{"compound": "Sn6CuNi", "space_group": "R-3, no. 148", "method": "SevenNet-0 (machine-learned potential)", "min. optical phonon freq. at Γ (imag. as negative) [cm^-1]": 33.95}